Computed values

Compound & System & Theory & Remark & Result \\
\hline
amorphous oxide of In and Zn in the atomic ratio 1:3 & O atom (bonded to 1 In and 3 Zn; 3.49 Å from the defect) at an O vacancy (charge +2; the missing O was bonded to 2 In and 2 Zn; nearest metals Zn at 1.8 Å, Zn at 2.4 Å, In at 2.6 Å, Zn at 2.6 Å and In at 2.7 Å) & r2SCAN & such values missed their lab check; a learned potential made the glass & ¹⁷O quadrupolar coupling constant C_Q -2.28 MHz; η (EFG) 0.79 \\
a-InGaZnO4 (low density, 5.53 g/cc) & O atom (bonded to 1 In, 1 Ga and 2 Zn; 3.00 Å from the defect) at interstitial H (charge -1; as a hydroxyl; nearest metals Zn at 2.4 Å, Zn at 2.6 Å, In at 2.8 Å, Zn at 3.2 Å and In at 3.3 Å) & r2SCAN & such values missed their lab check; a learned potential made the glass; metals trap two of the electrons, and in HSE06 such forms are almost never as stable as charge +1 & ¹⁷O quadrupolar coupling constant C_Q 2.43 MHz; η (EFG) 0.77 \\
amorphous oxide of In and Zn in the atomic ratio 2:1 & O atom (bonded to 1 In and 2 Zn; 3.52 Å from the defect) at an O vacancy holding one H (charge +1; as H on metal; the missing O was bonded to 2 In and 2 Zn; nearest metals In at 2.1 Å, Zn at 2.2 Å, Zn at 2.6 Å, In at 2.6 Å and Zn at 3.3 Å) & HSE06 on r2SCAN geometries & such values missed their lab check; a learned potential made the glass & ¹⁷O quadrupolar coupling constant C_Q 5.02 MHz \\
In-Ga-Zn oxide (amorphous, 10:1:1 metal atomic ratio) & O atom (bonded to 4 In; 2.94 Å from the defect) at an O vacancy holding one H (charge -1; as H on metal; the missing O was bonded to 3 In; nearest metals In at 2.1 Å, In at 2.2 Å, In at 2.4 Å, Ga at 2.9 Å and In at 3.5 Å) & r2SCAN & such values missed their lab check; a learned potential made the glass; it may ionize in a larger cell; metals trap two of the electrons, and in HSE06 such forms are almost never as stable as charge +1; includes a lasting rearrangement of the glass; the sign means little, as η is near 1 & ¹⁷O quadrupolar coupling constant C_Q 1.90 MHz; η (EFG) 0.96 \\
amorphous Ga-Zn oxide (Ga:Zn = 5:1) & O atom (bonded to 2 Ga and 1 Zn; 2.30 Å from the defect) at interstitial H (charge -1; as a hydroxyl; nearest metals Zn at 2.4 Å, Ga at 2.4 Å, Ga at 2.9 Å, Ga at 3.1 Å and Ga at 3.6 Å) & LAK on r2SCAN geometries & such values missed their lab check; a learned potential made the glass; metals trap two of the electrons, and in HSE06 such forms are almost never as stable as charge +1; includes a lasting rearrangement of the glass & ¹⁷O quadrupolar coupling constant C_Q 3.87 MHz \\
amorphous oxide of Ga and Zn in the atomic ratio 1:5 & O atom (bonded to 1 Ga and 3 Zn; to 1 Ga and 2 Zn without the defect; 3.67 Å from the defect) at an O vacancy (charge +2; the missing O was bonded to 4 Zn; nearest metals Zn at 2.4 Å, Zn at 2.5 Å, Zn at 2.5 Å, Zn at 2.7 Å and Zn at 3.6 Å) & HSE06 on r2SCAN geometries & such values missed their lab check; a learned potential made the glass & ¹⁷O quadrupolar coupling constant C_Q -2.89 MHz \\
amorphous oxide of In and Ga in the atomic ratio 1:2 & O atom (bonded to 3 Ga; 2.40 Å from the defect) at an O vacancy holding two H (charge +2; as one H on metal and a hydroxyl; the missing O was bonded to 4 Ga; nearest metals Ga at 1.8 Å, Ga at 2.0 Å, Ga at 2.2 Å, Ga at 2.2 Å and Ga at 3.3 Å) & LAK on r2SCAN geometries & such values missed their lab check; a learned potential made the glass & ¹⁷O quadrupolar coupling constant C_Q 4.71 MHz \\
amorphous oxide of In and Ga in the atomic ratio 1:5 & O atom (bonded to 3 Ga; 3.13 Å from the defect) at interstitial H (charge +1; as a hydroxyl; nearest metals Ga at 2.3 Å, Ga at 2.4 Å, Ga at 2.5 Å, In at 3.1 Å and In at 3.2 Å) & r2SCAN & such values missed their lab check; a learned potential made the glass & ¹⁷O quadrupolar coupling constant C_Q 4.80 MHz; η (EFG) 0.50 \\